Computed values

At the r²SCAN+rVV10 level, monoclinic AlInS2 (#12) shows an elastic constant (C11) of 54.3 GPa, an elastic constant (C12) of 13.9 GPa, an elastic constant (C13) of 21.0 GPa, an elastic constant (C22) of 28.6 GPa, an elastic constant (C23) of 9.6 GPa and an elastic constant (C33) of 84.4 GPa.